Q: What does GGA-PBEsol give for IrNb [P4/mmm, #123]?
A: The near-Fermi-level density of states (DOS, window half-width ≈ 0.2 eV) is 0.798 states/eV per atom, the ⟨v_F⟩ is 6.255 10⁵ m/s, the G_Hill is 114.2 GPa, the Hill-averaged Young's modulus is 302.0 GPa, the single-crystal elastic constant C11 is 469.9 GPa and the single-crystal elastic constant C12 is 148.6 GPa.
In the lab, IrNb (P4/mmm) shows a Young's modulus of 268 GPa (L1_0).

Task: estimate the r²SCAN result for NbTa2C3 [P-3m1].
Answer: near-Fermi-level density of states (DOS, window half-width ≈ 0.2 eV) 0.311 states/eV per atom, G_Hill 225.0 GPa, Hill-averaged Young's modulus 549.9 GPa, single-crystal elastic constant C11 617.1 GPa, single-crystal elastic constant C12 168.6 GPa and single-crystal elastic constant C13 203.7 GPa